Simulation summary

According to r2SCAN+U, the denningite-type MnTe2O5 (110) surface has an ionization potential of 5.9 eV.